Simulation summary

Calculations on Li2LuYFe2H12 (space group I-42d) (temperature: 300, mass of: Y, mass: 175.0) with Boltzmann equation in r²SCAN, with Y's mass set to 175 yield a share of the heat-carrying phonons' scattering that is by four-phonon collisions at 300 K by the Boltzmann equation in r2SCAN, with one element's mass changed of 11.0 %, a free path beyond which half of the heat is carried at 300 K by the Boltzmann equation in r2SCAN, with one element's mass changed of 36.7 nm, a lattice thermal conductivity along a at 300 K by the Boltzmann equation in r2SCAN, with one element's mass changed of 4.56 W/(m K), a lattice thermal conductivity along b at 300 K by the Boltzmann equation in r2SCAN, with one element's mass changed of 4.56 W/(m K) and a lattice thermal conductivity along c at 300 K by the Boltzmann equation in r2SCAN, with one element's mass changed of 4.44 W/(m K).